First-principles data

Within LDA, the (110) surface of ThS in Fm-3m (10.0 Å film) is found to have an electronic density of states near the Fermi level (within about 0.2 eV) of 0.959 states/eV per atom.
Within PBEsol, the (0 0 1) Fe surface in Fm-3m (11.9 Å film) (remark: doubtful) is found to have an electronic density of states near the Fermi level (within about 0.2 eV) of 1.948 states/eV per atom.
the (0 1 0) In8CuAu surface in C222 (11.9 Å film) was studied in LDA (remark: doubtful), where its electronic density of states near the Fermi level (within about 0.2 eV) equals 0.487 states/eV per atom.
Within LDA, the (11-20) In2PAs surface in R-3m (3.9 Å film) is found to have an electronic density of states near the Fermi level (within about 0.2 eV) of 0.266 states/eV per atom.
Within LDA, zinc-blende GaBi in F-43m is found to have an electronic density of states near the Fermi level (within about 0.2 eV) of 0.102 states/eV per atom.
Within PBE, the (1 1 0) rock-salt NiH surface (5.3 Å film) (remark: doubtful) is found to have an electronic density of states near the Fermi level (within about 0.2 eV) of 0.638 states/eV per atom.
the (0 1 0) FeCo surface in Cmmm (4.0 Å film) was studied in PBE, where its electronic density of states near the Fermi level (within about 0.2 eV) equals 0.850 states/eV per atom, its spin polarization P close to the Fermi level equals -58.03 % and its highest spin moment of any atom equals 2.840 μ_B.
PtCoSi2 in Pmc21 was studied in r2SCAN, where its electronic density of states near the Fermi level (within about 0.2 eV) equals 0.196 states/eV per atom.
Within r2SCAN, FeSe in P4/nmm (remark: doubtful) is found to have an electronic density of states near the Fermi level (within about 0.2 eV) of 0.719 states/eV per atom and a ⟨v_F⟩ of 2.569 10⁵ m/s.
PtTiGe2 in Pmc21 was studied in PBE, where its electronic density of states near the Fermi level (within about 0.2 eV) equals 0.599 states/eV per atom.
A two-dimensional structure of FeCa2O3Cl in P4/nmm (1 layer) was studied in optB88-vdW, where its electronic density of states near the Fermi level (within about 0.2 eV) equals 0.378 states/eV per atom, its spin polarization P close to the Fermi level equals -71.47 % and its highest spin moment of any atom equals 3.446 μ_B.
the (11-20) Al3ZnC3 surface in R3m (8.4 Å film) was studied in PBEsol, where its electronic density of states near the Fermi level (within about 0.2 eV) equals 0.395 states/eV per atom.
Within LDA, the (1 1 1) CaF2-type NiSi2 surface (15.6 Å film) is found to have an electronic density of states near the Fermi level (within about 0.2 eV) of 0.320 states/eV per atom.
the (11-20) WC-type MoN surface (5.7 Å film) was studied in LDA, where its electronic density of states near the Fermi level (within about 0.2 eV) equals 0.466 states/eV per atom.
Within PBE, MoWGe2Si2 in Amm2 is found to have an electronic density of states near the Fermi level (within about 0.2 eV) of 0.152 states/eV per atom.
Within PBE, the (0 0 1) Hf3C2N surface in Immm (19.4 Å film) is found to have an electronic density of states near the Fermi level (within about 0.2 eV) of 0.256 states/eV per atom.